First-principles data

Calculations on Ba2ZrTiO6 in P4/mmm (ε_[001] = +1%, uniaxial) with r2SCAN yield a strain energy per atom of 0.968 meV per atom and a uniaxial stress (+ tensile, − compressive) of 2.576 GPa. Calculations on SnGeO2 in P4/nmm (biaxial ε∥ = -1.5%, (001) plane) with r2SCAN+rVV10 yield a strain energy per atom of 5.496 meV per atom and a mean biaxial stress (tension positive) of -3.641 GPa.